First-principles data

At the vdW-DF2 level, a silicon atom occupying a germanium lattice site in hexagonal Hf3Ti2Ge3 [No. 193] (1/12 substitution) shows a substitution energy E_sub of -0.2 eV.

According to HSE06, the (010) surface of AgGaS2 [Pna21] (7.9 Å film) has an avg. NN distance r_NN of 2.298 Å, a z_max − z_min of the slab's atomic positions of 7.000 Å and a shortest interatomic contact of 2.147 Å.